Compound; Symmetry; System; Method; Remark; Result
PbCuY; P63mc; (10-10) slab, 11.8 Å thick film; HSE06 hybrid DFT; -; calculated VBM–CBM gap 0.00 eV
Ga4NiRh3Ca2; P-4m2; neutral Ga_Ca, 30-atom simulation cell, with respect to the elemental phases; PET-MAD-S 1.6 (machine-learned potential); -; defect formation energy 1.99 eV
tau-manganese aluminum; P4/mmm; Cd_Al, substituted fraction x = 1/16; DFT (PBEsol); doubtful: it relaxed to a cell whose proportions differ from the given one's by over 8%; ΔE_sub 1.67 eV
Sn3CuBa; I4mm; (100) slab, 9.8 Å thick film; vdW-DF2; doubtful; near-Fermi-level density of states (DOS, window half-width ≈ 0.2 eV) 0.305 states/eV per atom
Zn5HgSe2Te4; P3; neutral Hg_Zn (next to 2 Se and 2 Te), 36-atom supercell; r2SCAN meta-GGA; -; "average outward displacement of the defect's nearest neighbors 0.162 Å; maximum host-atom displacement 0.175 Å"
Ni2SrAs2O8; R-3; neutral Va_O (4-fold site), 52-atom simulation cell, with respect to the elemental phases; DFT (PBEsol); -; defect formation energy 1.82 eV
ordered In0.2Ga0.2Al0.6P; Cm; neutral H_i, 30-atom simulation cell, with respect to the elemental phases; MACE-MPA-0 (machine-learned potential); -; defect formation energy 1.00 eV
silver(I) tricyanomethanide (AgC4N3); Ima2; Pb_Ag, substituted fraction x = 1/4; rVV10; -; "net μ_spin per cell 1 μ_B; largest local spin magnetic moment μ_spin 0.177 μ_B"
LaYRu2Zn; Cm; Ti substituting for Y, 1 in 6; vdW-DF-C09; -; near-Fermi-level density of states (DOS, window half-width ≈ 0.4 eV) 0.802 states/eV per atom
NiV7; I4/mmm; -; r2SCAN meta-GGA; -; near-Fermi-level density of states (DOS, window half-width ≈ 0.4 eV) 1.080 states/eV per atom
SnPdS4; P2/m; 2D sheet, 1L nanosheet; rVV10; -; E_vac − E_VBM 6.42 eV
Co3PtNi2; -; (001) film, about 10 Å thick, with Cu for the outermost Co; HSE06 hybrid DFT; doubtful: the run may have ended in a false, metastable or unconverged electronic or spin state; magnetic moment 1.03 μB/atom
Sc4Au3Sn; R-3m; -; r2SCAN meta-GGA; -; "lattice parameter a 4.808 Å; c 24.46 Å"
Al4CoGd2Ge2; I4/mmm; -; r2SCAN meta-GGA; -; "near-Fermi-level density of states (DOS, window half-width ≈ 0.2 eV) 0.263 states/eV per atom; spin polarisation near the Fermi level -14.29 %; largest local spin magnetic moment μ_spin 6.840 μ_B"
Bi4Pt3Te2; P31m; (10-10) slab, 6.1 Å thick film; HSE06 hybrid DFT; -; near-Fermi-level density of states (DOS, window half-width ≈ 0.2 eV) 0.414 states/eV per atom
TlGeF2Br; P-1; -; r²SCAN+rVV10; -; "lattice parameter a 5.792 Å; b-axis length 6.045 Å; c 7.094 Å"
Pt2LuSi2; P4/nmm; Y_Lu, substituted fraction x = 1/8; HSE06 hybrid DFT; doubtful: it includes the strain energy of another functional's geometry; ΔE_sub -0.42 eV
PdNiAuIn2; P3m1; (11-20) surface, 4.3 Å film; DFT (PBEsol); doubtful; near-Fermi-level density of states (DOS, window half-width ≈ 0.2 eV) 0.615 states/eV per atom
TiBr2I; Amm2; neutral O_i, 32-atom supercell; HSE06+D3(BJ); -; calculated electronic gap between occupied and empty levels 1.189 eV
FeIrO4; I41md; Mn substituting for Fe, 1 in 4; r2SCAN meta-GGA; doubtful; "near-Fermi-level density of states (DOS, window half-width ≈ 0.4 eV) 0.348 states/eV per atom; net μ_spin per cell 1.515 μ_B"
BaMnCO3F2; P63/m; -; r2SCAN meta-GGA; -; largest local spin magnetic moment μ_spin 4.310 μ_B
In3PAsSb; Pmm2; -; HSE06 hybrid DFT; -; "calculated max. energy gap near E_F 0.322 eV; calculated electronic gap between occupied and empty levels 0.322 eV"
PdRh8; I4/mmm; (100) slab, 8.0 Å thick film; r2SCAN meta-GGA; -; work function φ 4.36 eV
ScZr12Al3; P4/mmm; neutral Al vacancy (site 2 of 2), 32-atom cell; HSE06 hybrid DFT; -; near-Fermi-level density of states (DOS, window half-width ≈ 0.4 eV) 0.855 states/eV per atom
AlTa2; I4/mcm; (101) slab, 17.8 Å thick film; r²SCAN+SOC; -; specific surface energy 2.57 J/m2
Si11C; P3m1; Ge_C, substituted fraction x = 1/4; AM05; doubtful: it includes the strain energy of another functional's geometry; ΔE_sub -2.80 eV
ordered AgGaS0.5Se1.5; C2; Al_Ga, substituted fraction x = 1/8; HSE06 hybrid DFT; doubtful: it includes the strain energy of another functional's geometry; ΔE_sub -0.81 eV
VCoPtPd; I-4m2; Ir substituting for Co, 1 in 8; PBEsol+DMFT; -; "maximum dynamically screened moment of a d shell in the paramagnetic state 0.799 μ_B; largest unscreened (instantaneous) d-shell local moment 1.978 μ_B"
CaB2C2; I4/mcm; (100) slab, 10.7 Å thick film; DFT (PBEsol); -; E_vac − E_VBM 5.25 eV
CuAg8; P-1; (010) slab, 9.7 Å thick film; r2SCAN meta-GGA; -; specific surface energy 1.10 J/m2
Pt2RhRu5; P3m1; (11-20) slab, 6.8 Å thick film; r²SCAN+SOC; -; near-Fermi-level density of states (DOS, window half-width ≈ 0.2 eV) 1.272 states/eV per atom
ordered Sr0.5Ca0.5TaNO2; Pm; -; r2SCAN meta-GGA; -; electron band mass 0.80 mₑ